First-principles data

[r²SCAN+rVV10] CuAgCoBr4 [I-4, No. 82], +3% uniaxial strain along [110], other dimensions held: magnetic moment per atom = 0.4 μB per atom
[GGA-PBEsol] La2MnFeO6 [R-3]: magnetic moment per atom = 0.7 μB per atom
[LDA] D03 Fe3Ga [Fm-3m, No. 225], +2.25% shear strain between [001] and [110]: magnetic moment per atom = 1.5 μB per atom
[GGA-PBEsol] MoMn2O6 [P-31m, No. 162]: magnetic moment per atom = 0.5 μB per atom